Computed values

r2SCAN with half a core hole gives an O atom (neighbours Ga at 1.83 Å (which has 4 O), Ga at 1.83 Å (4 O), In at 2.28 Å (6 O)) in a-InGaZnO₄ (low density, 5.24 g/cc) (pristine structure from quench run 7, 1 eV line broadening, absolute energy scale set by the measured peak of ZnO) (remark: such values missed their lab check; a learned potential made the glass) an onset energy of the oxygen K-edge NEXAFS spectrum at the 0.25 Mb level of 532.21 eV, an O K-edge XAS intensity-weighted average energy (IWAE, 528–548 eV) of 539.22 eV, an O K-edge XANES peak energy (peak 1 of 3) of 534.5 eV, a position of the 2nd of 3 oxygen K-edge absorption peaks of 539.6 eV and an energy of the 3rd of 3 absorption maxima at the oxygen K edge of 542.9 eV.